Relaxed structures from a DFT study of B on C's site next to S on C's site in SiC (P63mc)

They can include metastable forms and reference structures, such as a clean host or a free molecule. Learned potentials proposed many of the starting structures, and made any amorphous part.

A periodic cell (BC198SSi200, charge +1), relaxed in HSE06:
400
Lattice="15.3638 0 0 -7.6819 13.3055 0 0 0 20.1123" pbc="T T T"
Si 0 0.001 -0.002
Si -1.535 2.662 -0.001
Si 1.535 2.662 -0.001
Si -3.071 5.323 -0.001
Si 0 5.323 -0.001
Si 3.071 5.323 -0.001
Si -4.609 7.983 -0.002
Si -1.536 7.982 -0.002
Si 1.536 7.982 -0.002
Si 4.609 7.983 -0.002
C 0 0.001 1.885
C 3.07 0.001 1.881
C 6.144 -0.001 1.881
C 9.22 -0.001 1.881
C 12.294 0.001 1.881
C -1.535 2.662 1.885
C 1.535 2.662 1.885
C 4.607 2.663 1.881
C 7.682 2.663 1.88
C 10.757 2.663 1.881
C -3.072 5.323 1.886
C 0 5.323 1.886
C 3.072 5.323 1.886
C 6.143 5.325 1.881
C 9.22 5.325 1.881
C -4.608 7.984 1.885
C -1.536 7.983 1.886
C 1.536 7.983 1.886
C 4.608 7.984 1.885
C 7.682 7.985 1.883
C -6.146 10.645 1.885
C -3.073 10.642 1.882
C 0 10.642 1.883
C 3.073 10.642 1.882
C 6.146 10.645 1.885
Si 0 1.775 2.512
Si 3.071 1.775 2.508
Si 6.143 1.776 2.496
Si 9.221 1.776 2.496
Si 12.293 1.775 2.508
Si -1.536 4.436 2.512
Si 1.536 4.436 2.512
Si 4.608 4.437 2.508
Si 7.682 4.442 2.497
Si 10.756 4.437 2.508
Si -3.073 7.097 2.512
Si 0 7.096 2.512
Si 3.073 7.097 2.512
Si 6.145 7.099 2.508
Si 9.218 7.099 2.508
Si -4.611 9.757 2.51
Si -1.537 9.756 2.51
Si 1.537 9.756 2.51
Si 4.611 9.757 2.51
Si 7.682 9.758 2.511
Si -6.147 12.418 2.51
Si -3.079 12.415 2.498
Si 0 12.416 2.498
Si 3.079 12.415 2.498
Si 6.147 12.418 2.509
C 0 1.774 4.405
C 3.071 1.774 4.402
C 6.143 1.776 4.392
C 9.221 1.776 4.392
C 12.293 1.774 4.402
C -1.536 4.436 4.405
C 1.536 4.436 4.405
C 4.609 4.437 4.403
C 7.682 4.449 4.388
C 10.755 4.437 4.403
C -3.073 7.097 4.405
C 0 7.097 4.405
C 3.073 7.097 4.405
C 6.145 7.101 4.4
C 9.218 7.101 4.4
C -4.611 9.757 4.403
C -1.537 9.758 4.405
C 1.537 9.758 4.405
C 4.611 9.757 4.403
C 7.682 9.759 4.404
C -6.148 12.418 4.403
C -3.085 12.412 4.39
C 0 12.417 4.394
C 3.085 12.412 4.389
C 6.148 12.418 4.403
Si 0 0.001 5.023
Si 3.066 0 5.018
Si 12.298 0 5.018
Si -1.535 2.663 5.023
Si 1.535 2.663 5.023
Si 4.604 2.663 5.015
Si 7.682 2.682 4.974
Si 10.76 2.663 5.015
Si -3.071 5.324 5.023
Si 0 5.323 5.025
Si 3.071 5.324 5.023
Si 6.143 5.331 5.014
Si 9.22 5.331 5.014
Si -4.61 7.984 5.022
Si -1.536 7.982 5.024
Si 1.536 7.982 5.024
Si 4.61 7.985 5.022
Si 7.682 7.986 5.022
Si -6.147 10.645 5.023
Si -3.077 10.64 5.018
Si 0 10.641 5.019
Si 3.077 10.64 5.018
Si 6.147 10.645 5.023
Si -1.555 13.296 4.973
Si 1.555 13.296 4.973
C 0 -0.001 6.91
C -1.536 2.662 6.911
C 1.536 2.662 6.911
C 4.606 2.66 6.908
C 7.682 2.683 6.872
C 10.757 2.66 6.908
C -3.073 5.323 6.911
C 0 5.323 6.912
C 3.073 5.323 6.911
C 6.146 5.331 6.9
C 9.218 5.331 6.9
C -4.61 7.986 6.909
C -1.536 7.984 6.912
C 1.536 7.984 6.912
C 4.61 7.986 6.909
C 7.682 7.986 6.91
C -6.147 10.645 6.911
C -3.077 10.644 6.909
C 0 10.646 6.916
C 3.077 10.644 6.909
C 6.147 10.645 6.911
C -4.612 13.304 6.909
C -1.558 13.294 6.871
C 1.558 13.294 6.871
C 4.612 13.304 6.909
Si 7.682 0.883 7.239
Si 1.531 0.889 7.538
Si 4.595 0.89 7.527
Si 10.769 0.89 7.527
Si 13.832 0.889 7.538
Si 0 3.55 7.54
Si 3.067 3.552 7.541
Si 6.132 3.566 7.518
Si 9.232 3.566 7.518
Si 12.296 3.552 7.541
Si -1.535 6.209 7.541
Si 1.535 6.209 7.541
Si 4.606 6.215 7.536
Si 7.682 6.216 7.537
Si 10.757 6.215 7.537
Si -3.075 8.867 7.537
Si 0 8.865 7.541
Si 3.075 8.867 7.537
Si 6.146 8.871 7.541
Si 9.217 8.871 7.541
Si -4.615 11.529 7.539
Si -1.544 11.52 7.527
Si 1.544 11.52 7.527
Si 4.615 11.529 7.539
Si 7.682 11.532 7.541
C 1.525 0.891 9.431
C 4.577 0.888 9.431
S 7.682 0.889 9.411
C 10.787 0.889 9.431
C 13.839 0.891 9.431
C 3.07 3.549 9.432
C 12.294 3.549 9.432
C 0 3.551 9.431
C 6.116 3.589 9.402
C 9.248 3.589 9.402
C -1.534 6.209 9.432
C 1.534 6.209 9.432
C 4.598 6.222 9.428
C 7.682 6.216 9.432
C 10.766 6.222 9.428
C -3.075 8.861 9.429
C 0 8.871 9.433
C 3.074 8.861 9.429
C 6.145 8.872 9.433
C 9.219 8.872 9.433
C -4.614 11.53 9.434
C -1.553 11.504 9.431
C 1.553 11.504 9.43
C 4.614 11.53 9.434
C 7.682 11.532 9.434
Si 0 -0.001 10.06
Si -1.531 2.666 10.059
Si 1.531 2.666 10.059
Si 4.599 2.675 10.073
Si 10.764 2.675 10.073
Si 7.682 2.962 10.142
Si -3.069 5.326 10.059
Si 0 5.323 10.057
Si 3.069 5.326 10.059
Si 6.126 5.364 10.064
Si 9.237 5.363 10.064
Si -4.61 7.986 10.059
Si -1.537 7.978 10.058
Si 1.537 7.978 10.058
Si 4.61 7.986 10.059
Si 7.682 7.99 10.061
Si -3.101 10.611 10.063
Si 0 10.629 10.07
Si 3.1 10.611 10.063
Si 6.152 10.641 10.06
Si 9.212 10.641 10.06
Si -4.651 13.301 10.064
Si 4.651 13.301 10.064
Si -1.772 13.171 10.164
Si 1.772 13.171 10.164
C 0 0 11.943
C -1.526 2.661 11.942
C 1.526 2.661 11.942
C 4.573 2.661 11.946
C 10.791 2.661 11.946
C -3.07 5.324 11.942
C 0 5.323 11.941
C 3.07 5.324 11.942
C 6.13 5.354 11.946
C 9.234 5.354 11.946
C -4.606 7.99 11.942
C -1.536 7.982 11.942
C 1.536 7.982 11.942
C 4.606 7.99 11.942
C 7.682 7.988 11.945
C -3.082 10.633 11.946
C 0 10.639 11.945
C 3.082 10.633 11.946
C 6.147 10.644 11.945
C 9.216 10.644 11.945
C -4.619 13.301 11.947
C 4.619 13.302 11.947
B 7.682 2.661 11.984
C -1.572 13.268 11.979
C 1.571 13.268 11.979
Si 0 1.775 12.575
Si 3.054 1.777 12.577
Si 6.104 1.771 12.595
Si 9.26 1.771 12.595
Si 12.31 1.777 12.577
Si -1.535 4.436 12.573
Si 1.535 4.436 12.573
Si 4.609 4.439 12.576
Si 10.755 4.439 12.576
Si 7.682 4.482 12.604
Si -3.073 7.096 12.574
Si 0 7.094 12.573
Si 3.073 7.096 12.574
Si 6.139 7.109 12.577
Si 9.225 7.109 12.577
Si -1.541 9.75 12.578
Si 1.541 9.75 12.578
Si -4.616 9.751 12.579
Si 4.616 9.751 12.579
Si 7.682 9.757 12.577
Si -6.154 12.415 12.579
Si -3.107 12.391 12.607
Si 0 12.404 12.587
Si 3.107 12.391 12.607
Si 6.154 12.415 12.579
C 0 1.774 14.465
C 3.067 1.773 14.467
C 6.126 1.762 14.489
C 9.238 1.762 14.488
C 12.297 1.773 14.467
C -1.536 4.435 14.463
C 1.536 4.435 14.463
C 4.611 4.434 14.467
C 10.753 4.434 14.467
C 7.682 4.459 14.496
C -3.073 7.096 14.464
C 0 7.096 14.463
C 3.073 7.096 14.464
C 6.144 7.101 14.467
C 9.22 7.101 14.467
C -4.611 9.756 14.468
C -1.537 9.757 14.466
C 1.537 9.757 14.466
C 4.611 9.756 14.468
C 7.682 9.758 14.466
C -6.148 12.417 14.467
C -3.082 12.411 14.481
C 0 12.42 14.469
C 3.082 12.411 14.481
C 6.148 12.417 14.467
Si 0 0.001 15.089
Si 3.066 0.001 15.094
Si 6.139 -0.001 15.098
Si 9.224 -0.001 15.098
Si 12.298 0.001 15.094
Si -1.534 2.662 15.088
Si 1.534 2.662 15.088
Si 4.604 2.659 15.095
Si 7.682 2.662 15.071
Si 10.76 2.659 15.095
Si 0 5.322 15.086
Si 3.074 5.321 15.086
Si 6.145 5.329 15.097
Si 9.219 5.329 15.097
Si 12.29 5.321 15.086
Si -4.609 7.982 15.089
Si -1.537 7.981 15.087
Si 1.537 7.981 15.087
Si 4.609 7.982 15.089
Si 7.682 7.984 15.088
Si -3.076 10.637 15.096
Si 0 10.643 15.089
Si 3.076 10.637 15.095
Si 6.147 10.643 15.089
Si 9.217 10.643 15.089
C 0 0 16.973
C 3.071 0 16.976
C 12.293 0 16.976
C -1.535 2.662 16.972
C 1.535 2.662 16.972
C 4.605 2.663 16.978
C 7.682 2.661 16.967
C 10.759 2.663 16.978
C -3.072 5.323 16.971
C 0 5.322 16.971
C 3.071 5.323 16.971
C 6.141 5.325 16.979
C 9.223 5.325 16.979
C -4.608 7.983 16.973
C -1.536 7.983 16.971
C 1.536 7.983 16.971
C 4.608 7.983 16.973
C 7.682 7.984 16.973
C -6.146 10.644 16.973
C -3.073 10.641 16.976
C 0 10.643 16.972
C 3.073 10.641 16.976
C 6.146 10.644 16.973
C -1.537 13.301 16.979
C 1.537 13.301 16.979
Si 1.535 0.889 17.601
Si 4.608 0.888 17.601
Si 7.682 0.889 17.598
Si 10.756 0.888 17.601
Si 13.829 0.889 17.601
Si 0 3.549 17.6
Si 3.071 3.55 17.602
Si 6.146 3.548 17.597
Si 9.218 3.548 17.597
Si 12.293 3.55 17.602
Si -1.536 6.209 17.599
Si 1.536 6.209 17.599
Si 4.607 6.209 17.603
Si 7.682 6.209 17.601
Si 10.757 6.209 17.603
Si -3.073 8.868 17.602
Si 0 8.868 17.599
Si 3.073 8.868 17.602
Si 6.145 8.869 17.6
Si 9.218 8.869 17.6
Si -4.61 11.531 17.601
Si -1.536 11.529 17.603
Si 1.536 11.529 17.603
Si 4.61 11.531 17.601
Si 7.682 11.532 17.601
C 1.535 0.888 19.491
C 4.608 0.887 19.491
C 7.682 0.887 19.49
C 10.756 0.887 19.491
C 13.829 0.888 19.491
C 0 3.549 19.492
C 3.071 3.55 19.492
C 6.145 3.549 19.49
C 9.219 3.549 19.49
C 12.293 3.55 19.492
C -1.536 6.209 19.491
C 1.536 6.209 19.491
C 4.607 6.21 19.493
C 7.682 6.21 19.492
C 10.757 6.21 19.493
C -3.072 8.869 19.492
C 0 8.869 19.491
C 3.072 8.869 19.492
C 6.145 8.87 19.491
C 9.219 8.87 19.491
C -4.609 11.531 19.492
C -1.536 11.529 19.493
C 1.536 11.529 19.493
C 4.609 11.531 19.492
C 7.682 11.532 19.492
Si 3.071 0.001 20.108
Si 6.145 -0.001 20.105
Si 9.219 -0.001 20.105
Si 12.293 0.001 20.108
Si 4.608 2.663 20.106
Si 7.682 2.662 20.104
Si 10.756 2.663 20.106
Si 6.144 5.323 20.107
Si 9.22 5.323 20.107
Si 7.682 7.984 20.109
Si -6.146 10.644 20.11
Si -3.073 10.642 20.109
Si 0 10.642 20.109
Si 3.073 10.642 20.108
Si 6.146 10.644 20.11

A periodic cell (BC198SSi200, net moment 1 μB), relaxed in HSE06:
400
Lattice="15.3638 0 0 -7.6819 13.3055 0 0 0 20.1123" pbc="T T T"
Si 9.219 0.001 -0.001
Si 12.29 0.001 -0.001
Si -1.538 2.662 -0.001
Si 7.683 2.662 -0.001
Si 10.754 2.661 0
Si -3.073 5.322 -0.001
Si -0.001 5.322 -0.001
Si 3.072 5.323 -0.001
Si 6.146 5.322 -0.001
Si 9.219 5.322 -0.001
Si 1.535 7.984 -0.001
Si 4.609 7.983 -0.001
Si 3.072 10.646 -0.001
C 3.069 0.004 1.872
C 6.15 0.003 1.873
C 9.219 0.001 1.884
C 12.29 0.001 1.885
C 15.361 0.002 1.881
C -1.538 2.662 1.885
C 1.533 2.664 1.88
C 4.611 2.663 1.879
C 7.683 2.662 1.884
C 10.754 2.662 1.886
C -3.074 5.322 1.885
C -0.001 5.322 1.883
C 3.072 5.323 1.883
C 6.146 5.323 1.884
C 9.218 5.322 1.884
C -1.537 7.979 1.875
C 1.536 7.984 1.883
C 4.608 7.984 1.883
C 7.681 7.981 1.88
C 10.754 7.978 1.874
C -3.072 10.644 1.875
C 0.004 10.647 1.874
C 3.072 10.646 1.883
C 6.142 10.646 1.88
C 9.213 10.645 1.873
Si -0.001 1.776 2.511
Si 3.072 1.78 2.5
Si 6.146 1.775 2.51
Si 9.218 1.774 2.514
Si 12.29 1.775 2.514
Si -1.537 4.436 2.514
Si 1.535 4.437 2.51
Si 4.609 4.436 2.511
Si 7.682 4.435 2.513
Si 10.754 4.436 2.514
Si -3.073 7.098 2.512
Si -0.001 7.097 2.512
Si 3.071 7.098 2.512
Si 6.144 7.096 2.511
Si 9.219 7.096 2.511
Si -4.614 9.753 2.495
Si -1.529 9.753 2.497
Si 1.535 9.758 2.512
Si 4.607 9.758 2.51
Si 7.677 9.756 2.501
Si -6.147 12.42 2.5
Si -3.071 12.426 2.494
Si -0.001 12.418 2.51
Si 3.071 12.419 2.513
Si 6.144 12.419 2.51
C -0.001 1.775 4.403
C 3.07 1.791 4.388
C 6.146 1.777 4.402
C 9.218 1.775 4.406
C 12.291 1.775 4.406
C -1.537 4.436 4.406
C 1.535 4.439 4.401
C 4.609 4.438 4.401
C 7.681 4.436 4.404
C 10.754 4.435 4.406
C -3.073 7.098 4.405
C 0.001 7.095 4.402
C 3.072 7.098 4.402
C 6.143 7.096 4.403
C 9.216 7.094 4.404
C -4.623 9.749 4.37
C -1.518 9.747 4.37
C 1.539 9.758 4.402
C 4.606 9.757 4.401
C 7.667 9.752 4.39
C -6.148 12.42 4.393
C -3.072 12.435 4.369
C 0 12.418 4.402
C 3.072 12.419 4.405
C 6.143 12.418 4.402
Si 3.077 0.02 4.984
Si 6.144 0 5.022
Si 9.216 0 5.027
Si 12.289 0.001 5.025
Si 15.361 0.001 5.018
Si -1.537 2.663 5.027
Si 1.534 2.669 5.021
Si 4.611 2.666 5.021
Si 7.681 2.663 5.027
Si 10.754 2.662 5.027
Si -3.073 5.324 5.028
Si 0.001 5.324 5.025
Si 3.072 5.325 5.022
Si 6.144 5.322 5.024
Si 9.217 5.321 5.026
Si -4.61 7.986 5.025
Si -1.534 7.986 5.026
Si 1.535 7.984 5.024
Si 4.607 7.983 5.023
Si 7.679 7.98 5.02
Si -3.063 10.64 4.976
Si -0.001 10.641 5.025
Si 3.071 10.644 5.024
Si 6.138 10.643 5.02
Si 9.205 10.633 4.983
C 3.052 0.049 6.878
C 6.166 0.027 6.911
C 9.222 0.002 6.914
C 12.29 0 6.913
C 15.357 0.001 6.91
C -1.536 2.662 6.914
C 1.532 2.672 6.908
C 4.608 2.667 6.908
C 7.685 2.669 6.914
C 10.755 2.661 6.914
C 0.005 5.315 6.911
C 3.073 5.326 6.907
C 6.143 5.323 6.91
C 9.214 5.314 6.913
C 12.291 5.318 6.915
C -1.52 7.954 6.914
C 1.539 7.982 6.912
C 4.607 7.983 6.911
C 7.677 7.982 6.911
C 10.74 7.954 6.918
B -3.048 10.63 6.897
C 0.034 10.645 6.913
C 3.081 10.644 6.911
C 6.133 10.642 6.909
C 9.168 10.639 6.881
Si -4.633 11.548 7.265
Si 1.522 0.907 7.527
Si 4.62 0.891 7.526
Si 7.689 0.9 7.54
Si 10.755 0.889 7.541
Si 13.823 0.89 7.541
Si 9.218 3.547 7.542
Si 12.291 3.547 7.542
Si 0 3.552 7.545
Si 3.072 3.556 7.537
Si 6.146 3.551 7.544
Si -1.527 6.198 7.538
Si 1.537 6.209 7.539
Si 4.608 6.209 7.539
Si 7.68 6.205 7.538
Si 10.747 6.196 7.54
Si -3.069 8.832 7.539
Si 0 8.871 7.538
Si 3.072 8.87 7.539
Si 6.14 8.868 7.537
Si 9.217 8.862 7.526
Si -1.501 11.549 7.538
Si 1.55 11.53 7.538
Si 4.604 11.532 7.538
Si 7.658 11.532 7.526
C 1.491 0.918 9.418
C 4.653 0.912 9.419
C 7.689 0.891 9.436
C 10.756 0.888 9.434
C 13.823 0.887 9.434
C 9.219 3.546 9.435
C 12.291 3.545 9.435
C -0.002 3.557 9.437
C 3.073 3.566 9.426
C 6.149 3.558 9.436
C -1.531 6.193 9.434
C 1.536 6.211 9.434
C 4.61 6.211 9.433
C 7.679 6.199 9.432
C 10.753 6.202 9.436
C 9.206 8.841 9.434
C 0.004 8.868 9.438
C 3.073 8.871 9.434
C 6.141 8.867 9.434
C 1.553 11.535 9.434
C 4.6 11.534 9.433
C 7.646 11.53 9.433
C -3.056 8.816 9.457
C -1.482 11.54 9.457
S -4.624 11.588 9.465
Si 6.163 0.007 10.069
Si 9.223 0.003 10.057
Si 12.288 0.004 10.057
Si 15.352 0.008 10.062
Si -1.534 2.665 10.057
Si 1.543 2.685 10.072
Si 4.603 2.682 10.07
Si 7.681 2.665 10.057
Si 10.755 2.66 10.056
Si 0.003 5.319 10.058
Si 3.073 5.329 10.055
Si 6.143 5.32 10.056
Si 9.217 5.315 10.057
Si 12.293 5.316 10.056
Si -1.512 7.947 10.067
Si 1.54 7.98 10.057
Si 4.604 7.979 10.057
Si 7.659 7.954 10.059
Si 10.758 7.963 10.071
Si -2.851 10.515 10.128
Si 0.041 10.64 10.067
Si 3.074 10.643 10.058
Si 6.109 10.637 10.061
Si 3.072 0.437 10.221
Si 9 10.518 10.151
C 0 0 11.945
C 9.22 -0.001 11.943
C 12.291 -0.001 11.943
C 7.685 2.661 11.944
C 10.755 2.66 11.942
C 13.825 2.66 11.942
C -3.072 5.32 11.943
C 0.001 5.324 11.945
C 3.073 5.322 11.944
C 6.146 5.325 11.943
C 9.217 5.32 11.944
C 1.54 7.982 11.945
C 4.608 7.983 11.944
C 7.676 7.978 11.946
C 3.074 10.643 11.945
C 6.139 10.642 11.947
C 3.073 0 12.006
C 6.147 0.005 11.951
C 1.522 2.675 11.956
C 4.624 2.675 11.956
C -1.527 7.975 11.953
C 10.751 7.977 11.951
C -3.055 10.631 11.964
C 0.012 10.641 11.953
C 9.197 10.63 11.977
Si -0.003 1.783 12.577
Si 3.074 1.804 12.57
Si 6.149 1.784 12.58
Si 9.219 1.774 12.57
Si 12.29 1.775 12.57
Si -1.533 4.434 12.572
Si 1.532 4.44 12.579
Si 4.614 4.44 12.578
Si 7.679 4.433 12.572
Si 10.755 4.434 12.571
Si -3.069 7.089 12.576
Si 0.008 7.091 12.579
Si 3.073 7.094 12.573
Si 6.14 7.091 12.575
Si 9.214 7.089 12.578
Si -4.607 9.745 12.58
Si -1.51 9.741 12.596
Si 7.655 9.74 12.601
Si 1.544 9.753 12.58
Si 4.603 9.754 12.577
Si -6.152 12.42 12.588
Si -3.064 12.419 12.585
Si 0.005 12.419 12.576
Si 3.073 12.418 12.573
Si 6.141 12.419 12.575
C 0 1.773 14.467
C 3.073 1.785 14.47
C 6.146 1.775 14.469
C 9.219 1.774 14.463
C 12.291 1.774 14.462
C -1.535 4.435 14.464
C 1.537 4.439 14.469
C 4.609 4.439 14.469
C 7.681 4.435 14.464
C 10.755 4.435 14.463
C -3.072 7.095 14.466
C 0.003 7.095 14.468
C 3.074 7.097 14.465
C 6.144 7.096 14.466
C 9.216 7.095 14.467
C -4.609 9.758 14.464
C -1.531 9.754 14.476
C 1.539 9.756 14.469
C 4.608 9.756 14.467
C 7.676 9.753 14.478
C -6.149 12.417 14.47
C -3.069 12.417 14.469
C 0.002 12.418 14.466
C 3.073 12.418 14.464
C 6.145 12.417 14.465
Si 3.073 0.007 15.083
Si 6.149 0.002 15.089
Si 9.22 0.001 15.085
Si 12.29 0.001 15.085
Si 15.361 0.002 15.089
Si -1.537 2.661 15.085
Si 1.537 2.664 15.088
Si 4.609 2.665 15.089
Si 7.682 2.661 15.086
Si 10.755 2.661 15.084
Si -3.072 5.32 15.085
Si 0.001 5.321 15.088
Si 3.073 5.324 15.089
Si 6.145 5.322 15.087
Si 9.218 5.32 15.086
Si -1.533 7.978 15.091
Si 1.539 7.982 15.089
Si 4.608 7.982 15.088
Si 7.679 7.977 15.093
Si 10.755 7.98 15.086
Si -3.07 10.645 15.089
Si 0.006 10.645 15.091
Si 3.073 10.645 15.088
Si 6.14 10.645 15.092
Si 9.217 10.644 15.09
C -0.002 0.001 16.972
C 3.073 0.001 16.968
C 6.147 0.001 16.972
C 9.219 0.001 16.969
C 12.291 0.001 16.97
C -1.537 2.661 16.97
C 1.535 2.663 16.972
C 4.61 2.663 16.973
C 7.683 2.662 16.97
C 10.755 2.661 16.97
C -3.073 5.321 16.969
C 0 5.322 16.972
C 3.073 5.323 16.973
C 6.146 5.323 16.972
C 9.218 5.321 16.97
C -4.609 7.983 16.969
C -1.536 7.981 16.973
C 1.537 7.983 16.973
C 4.609 7.983 16.972
C 7.681 7.981 16.974
C -6.146 10.644 16.971
C -3.073 10.644 16.97
C 0.002 10.645 16.972
C 3.073 10.645 16.971
C 6.144 10.645 16.973
Si 1.535 0.889 17.597
Si 4.61 0.889 17.598
Si 7.684 0.888 17.598
Si 10.755 0.888 17.599
Si 13.826 0.888 17.6
Si -0.001 3.548 17.6
Si 3.073 3.549 17.6
Si 6.147 3.549 17.6
Si 9.219 3.548 17.6
Si 12.291 3.548 17.599
Si -1.537 6.207 17.6
Si 1.536 6.209 17.601
Si 4.609 6.209 17.601
Si 7.682 6.207 17.601
Si 10.755 6.207 17.598
Si -3.073 8.869 17.598
Si 0.001 8.87 17.6
Si 3.073 8.871 17.601
Si 6.144 8.87 17.601
Si 9.218 8.869 17.599
Si -4.609 11.533 17.597
Si -1.535 11.532 17.599
Si 1.538 11.533 17.599
Si 4.608 11.533 17.601
Si 7.68 11.532 17.599
C 1.534 0.889 19.486
C 4.609 0.888 19.487
C 7.684 0.889 19.487
C 10.755 0.888 19.49
C 13.826 0.888 19.49
C -0.002 3.549 19.49
C 3.072 3.549 19.49
C 6.147 3.549 19.49
C 9.219 3.548 19.49
C 12.29 3.548 19.49
C -1.537 6.207 19.488
C 1.535 6.209 19.491
C 4.609 6.21 19.491
C 7.682 6.208 19.49
C 10.754 6.207 19.487
C -3.073 8.869 19.486
C 0 8.87 19.488
C 3.073 8.871 19.491
C 6.145 8.871 19.49
C 9.218 8.87 19.487
C -4.61 11.532 19.485
C -1.536 11.532 19.486
C 1.538 11.533 19.488
C 4.608 11.533 19.49
C 7.68 11.533 19.487
Si -0.002 0.002 20.108
Si 3.071 0.002 20.104
Si 6.148 0.002 20.105
Si 1.534 2.662 20.108
Si 4.61 2.662 20.108
Si -4.609 7.98 20.106
Si -1.537 7.981 20.107
Si 7.682 7.982 20.109
Si -6.147 10.645 20.104
Si -3.073 10.644 20.106
Si 0.002 10.646 20.107
Si 6.144 10.646 20.108
